Simulation summary

At the DFT-PBEsol level, Al$_{4}$GeSiO$_{10}$ (space group Amm2) (remark: doubtful) shows a harmonic mean of the directional hole effective masses of 2.237 m_0. At the DFT (LDA) level, Ca2PdO4 (space group Cmmm) (remark: doubtful) shows a harmonic mean of the directional hole effective masses of 1.740 m_0.